GaSnBi (No. 107) was studied in r²SCAN+rVV10, where its calculated E_g equals 0.0 eV.
Within HSE06, Al16O23 (No. 1) is found to have a calculated E_g of 4.3 eV.
PrClF2 (No. 11) was studied in r2SCAN (remark: 4f levels left out), where its calculated E_g equals 6.0 eV.
Zn2Ta2NF11 (No. 69) (no spin) was studied in HSE06, where its calculated E_g equals 5.1 eV.
Within DD-r²SCANH, Li4Ca3Si2N6 (C2/m) is found to have a calculated E_g of 4.3 eV.
CsTa3W6Si18N36 (No. 187) was studied in r2SCAN, where its calculated E_g equals 0.0 eV.
Ag2MgGeO4 (No. 82) was studied in HSE06, where its calculated E_g equals 2.0 eV.
Within DD-r²SCANH, LiBeAl3Si33C36 (No. 8) is found to have a calculated E_g of 3.3 eV.
Cs8Mg32Sb3As21 (No. 99) was studied in HSE06, where its calculated E_g equals 1.8 eV.
Mn4Rh3Pd2Cd3 (No. 123) was studied in r2SCAN, where its calculated E_g equals 0.0 eV.
In the lab, ZnS (P63mc) shows a band gap of 3.91 eV (2H, 2 K, gap at Gamma). wurtzite zinc(II) sulfide was studied in HSE06, where its calculated E_g equals 3.4 eV.
Mg3Sc7N9 (No. 38) was studied in HSE06, where its calculated E_g equals 0.2 eV.
CsRbWMo2Tc3Sb3Se3 (No. 11) was studied in HSE06, where its calculated E_g equals 0.0 eV.
Cs2HfS4 (No. 61) was studied in HSE06, where its calculated E_g equals 3.1 eV.
CaNiO3 (No. 62) was studied in HSE06, where its calculated E_g equals 0.8 eV.
Within r²SCAN+rVV10, MgInAlAs2Te (No. 186) is found to have a calculated E_g of 1.5 eV.
Lu2HfO4Se (No. 166) was studied in an optimally tuned hybrid with spin-orbit coupling, where its calculated E_g equals 4.2 eV.
Within HSE06 with spin-orbit coupling, SrPtO3 (No. 62) is found to have a calculated E_g of 1.6 eV.
Within r2SCAN, Pt5Ga3 (No. 47) is found to have a calculated E_g of 0.0 eV.
Within HSE06, Ba3InAs3 (No. 62) is found to have a calculated E_g of 1.1 eV.
PtAu2 (No. 164) was studied in r²SCAN+D4, where its calculated E_g equals 0.0 eV.
Within HSE06, AgAlTeSe (No. 24) is found to have a calculated E_g of 2.1 eV.
Within G0W0 with spin-orbit coupling, Cs10Si4Te3 (No. 160) is found to have a calculated E_g of 2.4 eV.
Measurements on Sb2O3 (Pccn) find an optical gap of 3.3 eV (orthorhombic). Within G0W0 with spin-orbit coupling, beta-diantimony trioxide is found to have a calculated E_g of 3.5 eV.